Q: What does r²SCAN+rVV10 give for orthorhombic RbCN3H4 (Pnma, orthorhombic)?
A: The shear modulus is 14 GPa and the Young's modulus is 35 GPa.

Q: What does r²SCAN+DMFT at 600 K with a fixed double counting give for Mn3Fe2Ge3 (P63/mcm) (double counting: fixed, kelvin: 600)?
A: The magnetic-ion share of the DMFT DOS at the gap edge where that share is smaller (0 if gapless or if a wide band sets the gap) is 0.00 %.

Q: What does DFT-r2SCAN give for orthorhombic Ag6HgIn (Amm2, orthorhombic)?
A: The formation energy from the elements is -0.02 eV/atom.

Task: estimate the r²SCAN+rVV10 result for the monoclinic Lu2MgTe4 (001) surface (P2/m, monoclinic).
Answer: surface energy 0.41 J m⁻²

Task: estimate the DFT-r2SCAN result for the tetragonal Co2HoSi2 (001) surface (I4/mmm, tetragonal) (spin polarization neglected).
Answer: vacuum work function 2.80 eV

Q: What does DFT-r2SCAN give for monoclinic Ti2W (C2/m, monoclinic)?
A: The ρ_calc is 9.32 g cm⁻³, the formation energy ΔE_cp relative to the most competing phases is 75 meV per atom, the cohesion energy is 5.74 eV/atom and the DOS at the Fermi level is 1.45 per eV per atom.

Q: What does DFT-r2SCAN give for double perovskite Sr2AlTaO6 (Fm-3m)?
A: The stabilization energy due to electron self-trapping is 0.38 eV, the electron polaron level below the CBM is 1.37 eV and the self-trapping energy E_ST of an electron polaron on a metal or metalloid atom is 0.38 eV.

Q: What does r²SCAN+rVV10 give for the orthorhombic Al2B2Co3 (111) surface (Cmmm, orthorhombic)?
A: The vacuum work function is 4.99 eV.

Q: What does r²SCAN+rVV10 give for Ca3ZnO (Imma)?
A: The formation energy from the elements is -1.36 eV/atom.

Task: estimate the DFT-r2SCAN result for hexagonal BiNi2S (P-6m2, hexagonal) (remark: the magnetic order is undecided).
Answer: magnetic moment 0.11 Bohr magnetons per atom

Q: What does r²SCAN+rVV10 give for the (032) surface of Li2ZnGeO4 (Pc) (remark: may be polar)?
A: The surface energy is 1.13 J m⁻².

Task: estimate the DFT-r2SCAN result for the orthorhombic MnSi6V2 (001) surface (C222, orthorhombic).
Answer: ΔE_H* (r2SCAN) -0.335 eV

Task: estimate the r²SCAN+rVV10 result for orthorhombic GdTe6U (Amm2, orthorhombic).
Answer: elongation ratio of the Wulff shape 1.04, equilibrium morphology flatness 2.95, proportion of the equilibrium particle surface occupied by the dominant facet type 57 %, Wulff-averaged surface energy 0.36 J m⁻² and formation energy at a particle size of 5 nm -0.849 eV/atom

Task: estimate the r²SCAN+rVV10 result for a neutral cadmium vacancy (V(Cd)) in orthorhombic CdMg2Se5Zn2 (Imm2, orthorhombic).
Answer: M_tot(with vacancy) − M_tot(pristine) 1.66 μ_B

Task: estimate the DFT-r2SCAN result for the cubic CuEr4Pd3 (211) surface (Im-3m, cubic).
Answer: surface energy 1.24 J m⁻²

Task: estimate the DFT-r2SCAN result for rhombohedral Mn4S8Tl (R-3m, rhombohedral).
Answer: formation energy from the elements -0.77 eV/atom

Task: estimate the DFT-r2SCAN result for Pr5As4Te (Immm) (remark: 4f moments left out).
Answer: magnetic moment 0.00 Bohr magnetons per atom

Q: What does DFT-r2SCAN give for the rhombohedral Cu7Y2 (0001) surface (R-3m, rhombohedral)?
A: The vacuum work function is 2.96 eV.

Q: What does DFT-r2SCAN give for Na2Pb(BO3)2 (R-3)?
A: The shear modulus is 42 GPa and the Young's modulus is 107 GPa.

Q: What does r²SCAN+rVV10 give for the cubic BiTh (211) surface (Pm-3m, cubic)?
A: The surface energy is 0.93 J m⁻².

Task: estimate the r²SCAN+D4 result for monoclinic As2SSe6 (C2/m, monoclinic).
Answer: energy barrier for interlayer sliding 1.97 meV/Å² and sliding barrier ΔE_slide (larger value if there are two inequivalent gaps) 1.97 meV/Å²

Task: estimate the DFT-PBEsol result for orthorhombic BN2Ti4 (Cmcm, orthorhombic).
Answer: theoretical energy band gap 0.00 eV

Q: What does DFT-r2SCAN give for the tetragonal AgGaTe3Zn (110) surface (I-42d, tetragonal)?
A: The surface energy is 0.28 J m⁻².

Q: What does r²SCAN+rVV10 give for Ca(SCN)2 (C2/c)?
A: The magnetic moment is 0.00 Bohr magnetons per atom.

Task: estimate the DFT-r2SCAN result for hexagonal Ga3LaPd2 (P6/mmm, hexagonal).
Answer: magnetic moment 0.00 Bohr magnetons per atom

Q: What does DFT-HSE06 give for monoclinic F48Ge3NiS8 (C2/m, monoclinic)?
A: The theoretical energy band gap is 4.02 eV.

Q: What does G0W0 from HSE06 give for stannite Cu2HgGeTe4 (I-42m) (start: HSE06)?
A: The minimum direct energy gap E_g from HSE06-based G₀W₀ is 0.33 eV and the minimum direct gap minus fundamental gap (G0W0 on HSE06) is 0.01 eV.

Q: What does DFT-r2SCAN give for tetragonal GaMnZn2 (P4/mmm, tetragonal)?
A: The incompressibility is 91 GPa.

Task: estimate the HSEsol result for triclinic Au8Br8Cs8I15Mn (P1, triclinic).
Answer: largest atomic magnetic moment 4.41 μ_B and J_s 0.03 T

Q: What does DFT-r2SCAN give for cubic AlGe (F-43m, cubic)?
A: The ρ_calc is 3.44 g cm⁻³, the formation energy ΔE_cp relative to the most competing phases is 264 meV per atom, the cohesion energy is 3.47 eV/atom and the DOS at the Fermi level is 0.64 per eV per atom.

Task: estimate the DFT-r2SCAN result for the hexagonal AlFe3Sc2 (0001) surface (P63/mmc, hexagonal).
Answer: surface energy 1.99 J m⁻²

Task: estimate the DFT-r2SCAN result for SrSi4O9 (P321).
Answer: magnetic moment 0.00 Bohr magnetons per atom